Computed values

Formula; Space group; Functional; Remark; E_f [eV atom⁻¹]
ZnIr3N; #221; PBE; -; 0.49
SrCu2Ge2; I4/mmm; PBE; -; -0.38
TiNbSe2Te2; #156; LDA; -; -0.76
BaNi2GePb; #107; WC; doubtful: it includes the strain energy of another functional's geometry; -0.32